Computed values

## SrRh2P2 (I4/mmm), neutral P interstitial, 25-atom cell, from the pure elements
HSE results
remark: doubtful: it includes the strain energy of another functional's geometry
E_f: 1.10 eV

## ScZr2Zn6, (10-10) film, film thickness ca. 13 Å, Miller–Bravais indices {11-20} in the hexagonal parent, Mg substitution at the outermost Zn positions
HSE results
work function Φ: 3.95 eV

## zinc telluride (ZnTe), W dopant on a Zn site, 1/16 substitution
LDA results
remark: doubtful: it includes the strain energy of another functional's geometry
energy of substitution: 5.14 eV

## Zr4TiIn3 (I4/mmm), (100) surface, 10.8 Å film
LDA results
remark: doubtful: it includes the strain energy of another functional's geometry
surface formation energy: 1.65 J/m²